rev-vdW-DF2 predicts that the reaction Me-amd* → CH3CNCH3* + CH3N* on Ni/Si-terminated NiSi(111) (Me-amd: N,N'-dimethylacetamidinate) (remark: not checked against measurements) has a Δ_rE for separately adsorbed species of -0.45 eV.

HSE06-D3(BJ)//r²SCAN+rVV10 predicts that the reaction O-SiH2I* + H → O-SiH2* + HI (ligand's removal by a hydrogen atom; following O-H* + SiH2I2 → O-SiH2I* + HI; the grafted Si is bonded to one O of the surface) on OH-terminated α-cristobalite SiO2(101) with 4.9 OH nm⁻² as single silanols (in-plane supercell area of 1.63 nm²) (remark: not checked against measurements) has a ΔE_rxn (separated reactants → separated products) of 0.46 eV.

optB88-vdW//rev-vdW-DF2 gives the reaction cyclo[CH(SiH2)CHCHCHCH]* → cyclo[CH(SiH)CHCHCHCH]* + H* on Si-terminated hexagonal MoSi2(10-11) (remark: not checked against measurements) a Δ_rE for separately adsorbed species of -0.54 eV.

rev-vdW-DF2 gives the fragmentation of surface-bound Ru(acac)(CO)2 into Ru(CO)2 and acac adsorbates on ruthenium (0001) (acac: acetylacetonate) (remark: this method puts whole depositions too far uphill) a Δ_rE for separately adsorbed species of 0.09 eV.

rev-vdW-DF2 predicts that bond scission in Mo(NH)(CO)* to give Mo(NH)* and CO* on a β-Mo2N(001) slab terminated by Mo and N atoms (remark: this method puts whole depositions too far uphill; the program warned about an electronic state) has a Δ_rE for separately adsorbed species of 0.41 eV.

r²SCAN+rVV10//rev-vdW-DF2 gives the formation of 2 H* from surface-bound H2 on the (111) facet of Ir with CH2CHCH2 already adsorbed at an areal density of 2.9 nm⁻² (in-plane cell area 1.03 nm²) (remark: not checked against measurements) a Δ_rE for separately adsorbed species of -1.23 eV.

rev-vdW-DF2 gives the bond scission of adsorbed CH3N(C)CHCN(CH2)CH3 that gives CH3N(C)CHCN(CH)CH3* and H* on cobalt (0001) (remark: not checked against measurements) a Δ_rE for separately adsorbed species of -0.18 eV.

optB88-vdW//rev-vdW-DF2 gives the reaction CCHCHCCHC* → CCHCHC* + CHC* on Ni(111) (remark: not checked against measurements) a Δ_rE for separately adsorbed species of 0.30 eV.

optB88-vdW//r²SCAN+rVV10 gives the reaction [C2H5O]* + Hf(NMe2)4 → NMe2* + [C2H5O]Hf(NMe2)3 (Hf(NMe2)4 = tetrakis(dimethylamido)hafnium) at a full inhibitor layer of ethanol (bound by EtOH → C2H5O* + ½ H2; 6.7 per nm²) on clean W(110) (A = 1.48 nm² per cell) (remark: not checked against measurements) an energy of the adsorbed products relative to the separated reactants of 0.06 eV.

rev-vdW-DF2 predicts that the surface reaction SiCl3OC(CH3)(CHC(CH3)(O))(ads) → acac(ads) + SiCl3(ads) on NiSi2(111) with Si termination (acac: acetylacetonate) (remark: not checked against measurements; a lower, chelated state may have been missed) has a Δ_rE for separately adsorbed species of -0.16 eV.

optB88-vdW//r²SCAN+rVV10 predicts that the reaction MoCl5 → MoCl4* + Cl* at a full inhibitor layer of 3-hexyne (bound by hexyne → C6H9* + ½ H2; 3.0 per nm²), less one molecule per cell, on clean Pt(111) (A = 1.67 nm² per cell) (remark: not checked against measurements) has an energy of the adsorbed products relative to the separated reactants of -1.34 eV.

optB88-vdW//rev-vdW-DF2 gives the elementary step AlI3* + CuCl* → AlClI3* + Cu* on Al-terminated θ-CuAl2(001) (remark: this method puts whole depositions too far uphill; an adsorbate has partly split; the surface itself rearranges) a Δ_rE for separately adsorbed species of 0.20 eV.

rev-vdW-DF2 gives the reaction Mo(OH)* → Mo* + OH* on Mo(321) (remark: this method puts whole depositions too far uphill) a Δ_rE for separately adsorbed species of -0.21 eV.

r²SCAN on r²SCAN+rVV10 geometries gives the reaction Si-C + H2 → Si-H + H-C of one molecule with one Si-C bond in SiBCN glass (H atomic fraction 8%, model stoichiometry Si28B24N54C8H10) (at one 1.77 Å bond picked for a low transition state and for a low product, with the attacked Si bonded to 2 N and 1 C, and the leaving C to 1 B and 2 Si at angles of 110° and 117° to the bond) (remark: the same calculation in r2SCAN+rVV10 missed its lab check on reaction energies; the glass is a bond-switching model; other bonds change too; this glass's gap and easiest reactions may be those of defects; the attacked bond doesn't fully break) a product-state energy with the free molecule plus empty glass as the zero of energy (negative = more stable) of -1.93 eV.

r²SCAN+rVV10 gives the reaction APTES → C9H22NO3Si* + H* (by C-H scission, with the H going to the surface's N; APTES = (3-aminopropyl)triethoxysilane) on clean TiN (100) facet (A = 1.16 nm² per cell) (remark: not checked against measurements) an energy of the adsorbed products relative to the separated reactants of -2.05 eV.

r²SCAN+rVV10 predicts that the reaction Si-N + HF → Si-F + H-N of one molecule with one Si-N bond in hydrogenated amorphous SiCN with 21 atomic percent hydrogen (simulated as Si46N32C26H28) (single representative site, d(Si–N) = 1.79 Å, attacked Si coordination: 3 N + 1 C, leaving N coordination: 3 Si, ∠Si–N–Si = 116° and 120° to the breaking bond) (remark: this method missed its lab check on reaction energies; the glass is a bond-switching model; this glass's gap and easiest reactions may be those of defects; the attacked bond doesn't fully break) has a product-state energy with the free molecule plus empty glass as the zero of energy (negative = more stable) of -0.27 eV.

HSE06-D3(BJ)//r²SCAN+rVV10 gives the reaction Hf(NMe2)4 → HfC8H24N4(H)* (in which the surface's O-H bond parts, with what it took from the surface in brackets; Hf(NMe2)4 = tetrakis(dimethylamido)hafnium) at a full inhibitor layer of aniline (bound by aniline + OH* → C6H6N* + H2O; 4.2 per nm²), less one molecule per cell, on amorphous HfO2 with 6.7 OH per nm² (1.19 nm² cell) (remark: not checked against measurements; one patch of a glass that a learned potential made) an energy of the adsorbed products relative to the separated reactants of -1.24 eV.

optB88-vdW//rev-vdW-DF2 predicts that the bond scission of adsorbed CHCHCHCHCH that gives CHCHCHCCH* and H* on copper (111) (remark: not checked against measurements) has a Δ_rE for separately adsorbed species of 0.45 eV.

HSE06-D3(BJ)//r²SCAN+rVV10 predicts that the reaction SiH4(g) + Cl* → H* + SiH3Cl(g) (exchange with a surface group; the two bonds swap partners) at a surface Ge atom next to Ge on Cl-covered Si(001)-2×1 (2.36 nm² cell) (remark: not checked against measurements; other bonds change too) has a ΔE_rxn from the separated reactants to the separated products of -0.21 eV and a reaction energy ΔE, separated reactants → adsorbed products (before desorption) of -0.20 eV.

rev-vdW-DF2 predicts that the reaction HBr* → Br* + H* on Si-terminated ZrSi2(021) (axes c < a < b) (remark: not checked against measurements) has a Δ_rE for separately adsorbed species of -2.02 eV.

HSE06-D3(BJ)//r²SCAN+rVV10 with a ωB97M-V cluster correction predicts that the reaction GeCl2(g) → GeCl2* (addition to dangling bonds; the Ge atom bridges the two sites) at the two atoms of the upper terrace's last dimer (bare Si and bare Si) on otherwise H-passivated Si(001)-2×1 surface with rebonded SB steps (A = 4.73 nm² per surface cell) (remark: not checked against measurements) has a reaction energy from separated reactants to product of -1.71 eV.

r²SCAN+rVV10//rev-vdW-DF2 gives the reaction SiN(CH3)2* → N(CH3)2* + Si* on Si/Ti-terminated C54-TiSi2(131) (axes a < b < c) (remark: not checked against measurements) a Δ_rE for separately adsorbed species of 0.14 eV.

RPBE//rev-vdW-DF2 gives the reaction H2* + I* → HI* + H* on Al-terminated Al3Ta(110) (remark: not checked against measurements) a Δ_rE for separately adsorbed species of 1.60 eV.

optB88-vdW//rev-vdW-DF2 predicts that the decomposition of adsorbed CH2 to adsorbed CH and adsorbed H on the nitrogen-terminated (10-11) face of ε-TaN (remark: not checked against measurements) has a Δ_rE for separately adsorbed species of -0.77 eV.

r²SCAN+rVV10//rev-vdW-DF2 gives the reaction AlCl3F* → AlCl3* + F* on Al-terminated γ-TiAl(110) (remark: this method puts whole depositions too far uphill; the slab's lower magnetic state isn't used) a Δ_rE for separately adsorbed species of 0.11 eV.

HSE06-D3(BJ)//r²SCAN+rVV10 gives the reaction NH2* + OctPO3H2 → C8H18O3P* + NH3 (OctPO3H2 = octylphosphonic acid) on amorphous Si3N4, surface groups: 4.3 NH2/nm² + 4.3 NH/nm² (A = 2.33 nm² per cell) (remark: not checked against measurements; its edge-sharing tetrahedra may be unusually reactive; one patch of a glass that a learned potential made; other bonds change too; the slab has a lower form) an energy of the adsorbed products relative to the separated reactants of -2.24 eV, a ΔE_rxn (separated reactants → separated products) of -1.36 eV and a desorption energy of the gaseous by-product of 0.88 eV.

r²SCAN+rVV10//rev-vdW-DF2 predicts that the reaction H2O* → OH* + H* on Rh(111) precovered with 9.9 CO per nm² (1.01 nm² cell) (remark: not checked against measurements; the slab's lower magnetic state isn't used) has a Δ_rE for separately adsorbed species of 0.62 eV.